r2SCAN+U run on potassium strontium hexanitrocuprate(II) (#69) finished: formation energy = -0.93 eV atom⁻¹